{"formula": "a free-standing (111) film of 6 cation layers cut from polar orthorhombic (Pca21) ZrO2", "case": "polar axis c, 1×2 cell, with 2 × (OH⁻ added on the positive face and H⁺ added on the negative face), doped with 2 La for Zr and 1 O vacancy per 92 Å² cell, dopants in the outermost cation layer at the polarization's negative face", "xc": "r2SCAN on r2SCAN+rVV10 geometries", "remark": "the same calculation in r2SCAN+rVV10 missed its lab check; includes a lasting rearrangement of the host", "La segregation energy with respect to the middle of the slab (negative values favour segregation) [eV per La]": -1.574}